Computed values

compound, symmetry, system, theory, longest distance from V to its first shell of neighbours [Å], mean transverse strain [%]
AgBiV4O12, P-1, +1.5% uniaxial strain along [010], PBE, 2.015, -0.545